Within PET-MAD-S 1.6 (machine-learned potential), Pd5GaSe (P4/mmm) is found to have a shear modulus (Hill average) of 45.66 GPa, a Young's modulus (Hill average) of 122.5 GPa, an elastic constant C11 of 172.1 GPa, an elastic constant C12 of 107.3 GPa, an elastic constant C13 of 105.6 GPa and an elastic constant C33 of 177.2 GPa. AuPt2Zn (I-4m2) was studied in DFT (PBEsol), where its elastic Debye temperature equals 211.1 K.